Simulation summary

| crystal | system | method | remark | result |
|---|---|---|---|---|
| a-InGaZnO (In:Ga:Zn = 1:3:2) | O atom (bonded to 1 In and 2 Ga; 2.45 Å from the defect) at an O vacancy holding one H (charge -1; as H on metal; the missing O was bonded to 2 In and 1 Ga; nearest metals Ga at 1.8 Å, In at 1.8 Å, In at 2.0 Å, Ga at 3.2 Å and Ga at 3.2 Å) | LAK on r2SCAN geometries | such values missed their lab check; a learned potential made the glass; it may ionize in a larger cell; metals trap two of the electrons, and in HSE06 such forms are almost never as stable as charge +1 | nuclear quadrupole coupling constant C_Q of ¹⁷O 5.29 MHz |
| bare, step-free CsCl-type NiAl(111) surface with Al as the terminating layer | 1×1 lateral periodicity | LAK + Boltzmann transport | the same calculation in r2SCAN missed its lab check on pure metals | 1 − p, with p the Fuchs specularity parameter (0 for specular reflection) 0.794; slope of film resistivity versus inverse thickness per surface, thick-film limit 12.59 μΩ cm nm; non-specularity 1 − p of electron scattering, unrelaxed geometry (0 if specular) 0.796; Δρ·d per surface, thick-film limit, p = 0 15.86 μΩ cm nm |